Calculated properties

phonons alone in PBEsol, at 300 K gives Th2CN [R-3m] an electronic mean free path ℓ at T = 300 K of 5.6 nm.
r2SCAN meta-GGA predicts that scheelite-type CaMoO4 [I41/a] has a hole effective mass in the heaviest direction of 16.63 m₀, a VB1–VB2 splitting at the VBM of 0.00 eV, a smallest vertical gap to the next band up among states near the conduction band edge of 0.22 eV and a closest approach in energy of the top valence band to the next lower band around the VBM of 0.00 eV.
r2SCAN meta-GGA predicts that SrZnAl3 [I4mm, No. 107] has a bulk elastic modulus of 61 GPa.
r2SCAN meta-GGA gives Sc2Pt3Si2 [Pbam, No. 55] (wavelength: 633, thickness: 10) a minimum plasma energy over polarizations of 1.23 eV, a reflectance R at λ = 633 nm of 52 %, a −ε1/ε2 at 633 nm of 0.00, a CIE L* of 77, a color coordinate a* of 0.00 and a yellowness (b*) of 5.